DFT results

At the PBEsol on HSE06 geometries level, a Ge vacancy in alpha-quartz GeO2 (charge -1, spin 1/2, about C1 symmetry, nucleus: Ge with 4 O at 1.74 to 1.77 Å, 1.77 Å from the atom with the most spin) (remark: this charge is never the stable one; another electronic state than HSE06's) shows a quadrupole coupling eQVzz/h of ⁷³Ge of 12.9 MHz and a net spin on the atom (in its Voronoi cell) of -0.005 electrons.